compound; system; functional; remark; result
the aqueous cleavage of the Al-P bond of Al(OH)2(H2O)-PH2 (a cluster model of AlP) by OH⁻; 3 further explicit waters, etchant at 1 mol/L, hydrolysis; ωB97M-V/C-PCM//B3LYP-D4; "this method missed its lab check; the change with temperature is unreliable; the metal has fewer neighbors than in many solids, so may react far more easily than its film; the metal may hold too few waters; ωB97M-V's barriers on metals are below measured ones"; log₁₀(k_TST/s⁻¹) per bond (80 °C, [etchant] = 1 M) 7.5
the aqueous cleavage of the Si-O bond of Si(OH)2F-OH by F⁻; 3 further explicit waters, etchant at 1 mol/L, associative path; ωB97M-V/C-PCM//B3LYP-D4; this method missed its lab check; log₁₀(k_TST/s⁻¹) per bond (25 °C, [etchant] = 1 M) 0.7
Ge–O bond cleavage by HF in the germanium silicate cluster model GeF3-OSi(OH)3 in aqueous solution; plus 3 explicit H2O, etchant conc. 1 M, proceeding associatively; r2SCAN-D4/SMD//B3LYP-D4; "this method missed its lab check; the change with temperature is unreliable"; log₁₀(k_TST/s⁻¹) per bond (80 °C, [etchant] = 1 M) 6.2
cleavage of the Si-N bond in Si(NHSiH3)(NH2)2-NHSiH3 (Si3N4 cluster model) by aqueous HF in the presence of HCl; associative mechanism, 3 additional explicit waters, preformed etchant complex at 1 mol/L; r2SCAN-D4/SMD//B3LYP-D4; "this method missed its lab check; the change with temperature is unreliable; probably overstates the barrier, as another protonated group would leave first; ωB97M-V's Si-N barriers are far below those from measured etch rates"; log10(k_Eyring/s⁻¹) per bond at 80 °C with 1 mol/L pre-associated etchant 5.8
Ge–Si bond cleavage in Ge(SiH3)3-SiH3 (a cluster model of SiGe) by NH2O⁻ in aqueous solution; direct reaction in 1 M etchant without forming an adduct, 3 extra explicit solvent waters; ωB97M-V/C-PCM//B3LYP-D4; "this method missed its lab check; the change with temperature is unreliable; rough, as its top isn't a saddle; ωB97M-V's barriers for Ge and SiGe are far above those from measured etch rates"; log₁₀(k_TST/s⁻¹) per bond (80 °C, [etchant] = 1 M) -8.0
the aqueous oxidation of the Ge-Si bond of GeH(OH)2-SiH3 (a cluster model of SiGe) by HO2⁻; 3 further explicit waters, etchant at 1 mol/L, multistep oxidation; ωB97M-V/C-PCM//B3LYP-D4; "this method missed its lab check; the change with temperature is unreliable; ωB97M-V's barriers for Ge and SiGe are far above those from measured etch rates"; log₁₀(k_TST/s⁻¹) per bond (80 °C, [etchant] = 1 M) 5.4
cleavage of the Si–Br bond in Si(SiH3)3–Br (a cluster model of halogen-etched silicon) by HF in aqueous solution; plus 3 explicit H2O, etchant conc. 1 M, proceeding associatively; PBE0-D3(BJ)/SMD//B3LYP-D4; "this method missed its lab check; the change with temperature is unreliable"; log₁₀(k_TST/s⁻¹) per bond (80 °C, [etchant] = 1 M) 6.4
aqueous cleavage of the Si-H bond of SiH-H on an edge of a ten-atom cage cut from silicon and capped with H, as on a (100) face (a cluster model of silicon) by F⁻ with NH4⁺; reactants plus 3 explicit H2O, preformed etchant complex conc. 1 M, direct non-adduct route; r2SCAN-D4/SMD//B3LYP-D4; "this method missed its lab check; the change with temperature is unreliable; a lower path may exist"; log10(k_Eyring/s⁻¹) per bond at 80 °C with 1 mol/L pre-associated etchant -1.2
the aqueous cleavage of the Si-C bond of Si(OH)3-CF3 (a cluster model of a low-k film, as made or after a plasma) by HF2⁻; 3 further explicit waters, etchant at 1 mol/L, associative path; r2SCAN-D4/SMD//B3LYP-D4; "this method missed its lab check; the change with temperature is unreliable"; log₁₀(k_TST/s⁻¹) per bond (80 °C, [etchant] = 1 M) 3.1
the aqueous cleavage of the Ga-O bond of Ga(OH)2(H2O)-OGa(OH)2(H2O) (a cluster model of Ga2O3) by H3PO4; 3 further explicit waters, etchant at 1 mol/L, a path on which the metal first binds the new group; r2SCAN-D4/SMD//B3LYP-D4; "this method missed its lab check; the change with temperature is unreliable; the metal has fewer neighbors than in many solids, so may react far more easily than its film; the metal may hold too few waters; ωB97M-V's barriers on metals are below measured ones; forms with a further bridge, which can be much lower, were left out"; "log₁₀(k_TST/s⁻¹) per bond (80 °C, [etchant] = 1 M) 9.1; log₁₀(k_TST/s⁻¹) per bond (160 °C, [etchant] = 1 M) 9.8"
WO2(OH)–OWO2OH + H3O⁺(aq) (W–O acid hydrolysis, WO3 cluster model); hydrolytic pathway, 1 M etchant, 2 added explicit waters; PBE0-D3(BJ)/SMD//B3LYP-D4; "this method missed its lab check; the change with temperature is unreliable; rough, as its top isn't a saddle; the metal has fewer neighbors than in many solids, so may react far more easily than its film; the metal may hold too few waters; ωB97M-V's barriers on metals are below measured ones; forms with a further bridge, which can be much lower, were left out"; "log₁₀(k_TST/s⁻¹) per bond (80 °C, [etchant] = 1 M) 6.7; log₁₀(k_TST/s⁻¹) per bond (160 °C, [etchant] = 1 M) 6.1"
the aqueous cleavage of the Si-O bond of SiF3-OZr(OH)3 (a cluster model of a silicate of Zr) by HF; 3 further explicit waters, etchant at 1 mol/L, associative path; LC-ωPBE-D3(BJ)/SMD//B3LYP-D4; "this method missed its lab check; the change with temperature is unreliable; the metal has fewer neighbors than in many solids, so may react far more easily than its film; the metal may hold too few waters; forms with a further bridge, which can be much lower, were left out"; log₁₀(k_TST/s⁻¹) per bond (80 °C, [etchant] = 1 M) 6.5
aqueous Si–Si hydrolysis of the silicon model cluster Si(SiH3)F2–SiH3; 1 M etchant, no further explicit water, direct path not via an adduct; PBE0-D3(BJ)/SMD//B3LYP-D4; "this method missed its lab check; the change with temperature is unreliable"; "decadic logarithm of the Eyring–Polanyi rate per bond in s⁻¹ at 80 °C in neat water -8.3; decadic logarithm of the Eyring–Polanyi rate per bond in s⁻¹ at 160 °C in neat water -5.2"
the aqueous cleavage of the Si-Br bond of Si(SiH3)3-Br (a cluster model of silicon after a halogen's etch) by acid hydrolysis with H3O⁺; 1 further explicit water, etchant at 1 mol/L, associative path; LC-ωPBE-D3(BJ)/SMD//B3LYP-D4; "this method missed its lab check; the change with temperature is unreliable; rough, as its top isn't a saddle; with so few waters the barrier may be far off"; "log₁₀(k_TST/s⁻¹) per bond (80 °C, [etchant] = 1 M) -6.4; log₁₀(k_TST/s⁻¹) per bond (160 °C, [etchant] = 1 M) -4.3"
aqueous cleavage of the B-O bond of BF2-OSi(OH)3 (a cluster model of borosilicate glass) by F⁻ with NH4⁺; associative mechanism, 3 additional explicit waters, preformed etchant complex at 1 mol/L; ωB97M-V/C-PCM//B3LYP-D4; "this method missed its lab check; the change with temperature is unreliable"; log10(k_Eyring/s⁻¹) per bond at 80 °C with 1 mol/L pre-associated etchant -3.1
wet-etch step in which HCl in water breaks the Ge-O bond of the SiGe cluster model GeH(SiH3)2-OH; associative mechanism, 3 additional explicit waters, preformed etchant complex at 1 mol/L; r2SCAN-D4/SMD//B3LYP-D4; "this method missed its lab check; the change with temperature is unreliable"; log10(k_Eyring/s⁻¹) per bond at 80 °C with 1 mol/L pre-associated etchant 8.8
the aqueous oxidation of the Si-H bond of Si(GeH3)3-H (a cluster model of SiGe) by H2O2 with HF; 3 further explicit waters, etchant at 1 mol/L, its parts already together, one-step oxidation; r2SCAN-D4/SMD//B3LYP-D4; "this method missed its lab check; the change with temperature is unreliable"; log10(k_Eyring/s⁻¹) per bond at 80 °C with 1 mol/L pre-associated etchant -3.8
hydrolytic cleavage by H3O⁺(aq) of the Si–O bond in Si(OH)2F-OH; plus 3 explicit H2O, etchant conc. 1 M, proceeding associatively; PBE0-D3(BJ)/SMD//B3LYP-D4; "this method missed its lab check; the change with temperature is unreliable; probably too high, as the hydronium must stay beside the bond"; "log₁₀(k_TST/s⁻¹) per bond (80 °C, [etchant] = 1 M) 1.6; log₁₀(k_TST/s⁻¹) per bond (160 °C, [etchant] = 1 M) 1.7"
reaction of the SiO2 model cluster Si(OSiH3)(OH)2-OH with two molecules of HF in water that breaks the Si–O bond; associative mechanism, 3 additional explicit waters, preformed etchant complex at 1 mol/L; DLPNO-CCSD(T)/CBS//B3LYP-D4 plus ωB97M-V/SMD solvation; "this method missed its lab check; the change with temperature is unreliable"; log10(k_Eyring/s⁻¹) per bond at 80 °C with 1 mol/L pre-associated etchant 1.3
reaction of Si(NH2)2(OH)-NH2 (cluster model of silicon nitride) with HO2⁻ in water that cleaves the Si-N bond of the cluster while leaving the O-O bond of HO2⁻ intact; plus 3 explicit H2O, etchant conc. 1 M, proceeding associatively; r2SCAN-D4/SMD//B3LYP-D4; "this method missed its lab check; the change with temperature is unreliable; ωB97M-V's Si-N barriers are far below those from measured etch rates"; log₁₀(k_TST/s⁻¹) per bond (80 °C, [etchant] = 1 M) 6.4
wet-etch step in which HCl in water breaks the Al-N bond of the AlN cluster model Al(OH)F(H2O)-NHAl(OH)2(H2O); 3 extra explicit H2O, [preassociated etchant] = 1 M, via initial coordination of the entering group to the metal; PBE0-D3(BJ)/SMD//B3LYP-D4; "this method missed its lab check; the change with temperature is unreliable; the metal has fewer neighbors than in many solids, so may react far more easily than its film; the metal may hold too few waters; ωB97M-V's barriers on metals are below measured ones; forms with a further bridge, which can be much lower, were left out"; log10(k_Eyring/s⁻¹) per bond at 80 °C with 1 mol/L pre-associated etchant 0.3
F⁻-induced Si–N bond scission in the SiCN model cluster SiF3-NHSi(CH3)3 in water; plus 3 explicit H2O, etchant conc. 1 M, proceeding associatively; LC-ωPBE-D3(BJ)/SMD//B3LYP-D4; "this method missed its lab check; the change with temperature is unreliable; ωB97M-V's Si-N barriers are far below those from measured etch rates"; log₁₀(k_TST/s⁻¹) per bond (80 °C, [etchant] = 1 M) 6.2
Si(SiH3)3-SiH3 + HF + H3O⁺ (aqueous Si–Si cleavage, Si cluster model); reactants plus 3 explicit H2O, preformed etchant complex conc. 1 M, direct non-adduct route; ωB97M-V/C-PCM//B3LYP-D4; "this method missed its lab check; the change with temperature is unreliable"; log10(k_Eyring/s⁻¹) per bond at 80 °C with 1 mol/L pre-associated etchant -17.2
reaction Si(SiH3)(OH)2-SiH3 + HF2⁻ (Si-Si cleavage, aqueous, Si cluster model); plus 2 explicit H2O, etchant conc. 1 M, proceeding associatively; PBE0-D3(BJ)/SMD//B3LYP-D4; "this method missed its lab check; the change with temperature is unreliable"; log₁₀(k_TST/s⁻¹) per bond (80 °C, [etchant] = 1 M) 3.0
reaction SiH(SiH3)2-SiH3 + OH⁻ (Si-Si cleavage, aqueous, Si cluster model); plus 2 explicit H2O, etchant conc. 1 M, proceeding associatively; PBE0-D3(BJ)/SMD//B3LYP-D4; "this method missed its lab check; the change with temperature is unreliable"; log₁₀(k_TST/s⁻¹) per bond (80 °C, [etchant] = 1 M) 3.9
wet-etch step in which HF in water breaks the Ga-O bond of the Ga2O3 cluster model GaCl2(H2O)-OGa(OH)2(H2O); 3 extra explicit H2O, [etchant] = 1 M, incoming ligand coordinates to the metal first; ωB97M-V/C-PCM//B3LYP-D4; "this method missed its lab check; the change with temperature is unreliable; the metal has fewer neighbors than in many solids, so may react far more easily than its film; the metal may hold too few waters; ωB97M-V's barriers on metals are below measured ones; forms with a further bridge, which can be much lower, were left out"; log₁₀(k_TST/s⁻¹) per bond (80 °C, [etchant] = 1 M) 10.3
neutral Ge–O bond hydrolysis in GeH2(SiH3)–OH (SiGe cluster model) in water; in neat water with 3 additional explicit waters, associative route; PBE0-D3(BJ)/SMD//B3LYP-D4; "this method missed its lab check; the change with temperature is unreliable"; "decadic logarithm of the Eyring–Polanyi rate per bond in s⁻¹ at 80 °C in neat water -3.0; decadic logarithm of the Eyring–Polanyi rate per bond in s⁻¹ at 160 °C in neat water -1.4"
aqueous cleavage of the Si-Ge bond of Si(OH)-Ge at a corner of a ten-atom cage cut from silicon and capped with H, as on a (111) face, with Si elsewhere (a cluster model of SiGe) by F⁻; plus 3 explicit H2O, etchant conc. 1 M, proceeding associatively; LC-ωPBE-D3(BJ)/SMD//B3LYP-D4; "this method missed its lab check; the change with temperature is unreliable; ωB97M-V's barriers for Ge and SiGe are far above those from measured etch rates"; log₁₀(k_TST/s⁻¹) per bond (80 °C, [etchant] = 1 M) -0.6
the aqueous oxidation of the Si-H bond of Si(SiH3)(OH)2-H (a cluster model of silicon) by H2SO5; 3 further explicit waters, etchant at 1 mol/L, its parts already together, multistep oxidation; r2SCAN-D4/SMD//B3LYP-D4; "this method missed its lab check; the change with temperature is unreliable"; "log10(k_Eyring/s⁻¹) per bond at 80 °C with 1 mol/L pre-associated etchant 4.0; log10(k_Eyring/s⁻¹) per bond at 130 °C with 1 mol/L pre-associated etchant 4.0"
Ge-Ge bond oxidation of GeH2(GeH3)-GeH3 (germanium cluster model) by H2O2 with HF in aqueous solution; microsolvated by 3 additional waters, 1 M etchant with its components preassociated, oxidation in a single step; LC-ωPBE-D3(BJ)/SMD//B3LYP-D4; "this method missed its lab check; B3LYP-D4 and ωB97M-V disagree, so the saddle may be misplaced; ωB97M-V's barriers for Ge and SiGe are far above those from measured etch rates"; log10(k_Eyring/s⁻¹) per bond at 25 °C with 1 mol/L pre-associated etchant -20.9
NH3-assisted hydrolysis of the Si–H bond of the silicon cluster model SiH2(SiH3)-H in aqueous solution; plus 3 explicit H2O, etchant conc. 1 M, proceeding associatively; LC-ωPBE-D3(BJ)/SMD//B3LYP-D4; "this method missed its lab check; the change with temperature is unreliable"; log₁₀(k_TST/s⁻¹) per bond (80 °C, [etchant] = 1 M) -1.8
aqueous oxidation of the Si-H bond of Si-H on the dimer of a nine-atom cage cut from Si(100) and capped with H (a cluster model of silicon) by H2SO5; microsolvated by 3 additional waters, 1 M etchant with its components preassociated, oxidation in a single step; PBE0-D3(BJ)/SMD//B3LYP-D4; "this method missed its lab check; the change with temperature is unreliable; B3LYP-D4 and ωB97M-V disagree, so the saddle may be misplaced"; "log10(k_Eyring/s⁻¹) per bond at 80 °C with 1 mol/L pre-associated etchant -3.5; log10(k_Eyring/s⁻¹) per bond at 130 °C with 1 mol/L pre-associated etchant -2.5"